Computed values

Cs2CaF4 (I4/mmm) / r2SCAN+rVV10 / net moment 0.00 μB per atom
ilmenite-type zinc metastannate (R-3, No. 148) / optB86b-vdW / net moment 0.00 μB per atom